monoclinic ZrO2 (P21/c), Ge on Zr's site next to Mg on Zr's site, charge -2, atom: Mg with 7 O at 2.09 to 2.65 Å, part of the defect | HSE06 ΔSCF on r2SCAN geometries (remark: such values missed their lab check, which had only other elements; the frozen core may make Mg's shifts 10 to 20% too large) | Mg 2p core-level binding energy shift relative to substitutional Mg on the Zr site in charge state -2 0.26 eV
zincblende AsGa (F-43m, no. 216), (Sn(Ga)–Mg(Ga)) defect complex, charge 0, atom: Mg with 4 As at 2.53 to 2.55 Å, part of the defect | HSE06 ΔSCF on r2SCAN geometries (remark: such values missed their lab check, which had only other elements; one k-point can split like atoms by about 0.3 eV; the frozen core may make Mg's shifts 10 to 20% too large) | Mg 2p core-level binding energy shift relative to substitutional Mg on the Ga site in charge state -1 0.28 eV
4H-CSi (P63mc, no. 186), (P(C)–Mg(Si)) defect complex, 4H polytype, charge -1, on the C site with 4 Si at 1.89 Å and the Si site with 4 C at 1.88 to 1.89 Å, atom: Mg with 4 C at 2.04 to 2.58 Å and 1 P at 2.32 Å, part of the defect | HSE06 ΔSCF on r2SCAN geometries (remark: such values missed their lab check, which had only other elements; the frozen core may make Mg's shifts 10 to 20% too large) | Mg 2p core-level binding energy shift relative to substitutional Mg on the Si site in charge state -2 0.54 eV
bixbyite In2O3 (Ia-3), Mg on In's site next to Zn on In's site, charge 0, on the In site with 6 O at 2.13 to 2.23 Å, atom: Mg with 6 O at 2.04 to 2.12 Å, part of the defect | PBEsol ΔSCF on r2SCAN geometries (remark: such values missed their lab check, which had only other elements; the frozen core may make Mg's shifts 10 to 20% too large) | Mg 2p core-level binding energy shift relative to substitutional Mg on the In site in charge state -1 0.34 eV
h-BN (P63/mmc, no. 194), (Mg(B)–Mg(B)) defect complex, at the measured lattice, charge -2, atom: Mg with 3 N at 1.88 to 2.00 Å, part of the defect | HSE06 ΔSCF on r2SCAN geometries (remark: such values missed their lab check, which had only other elements; the frozen core may make Mg's shifts 10 to 20% too large) | Mg 2p core-level binding energy shift relative to substitutional Mg on the B site in charge state -1 0.28 eV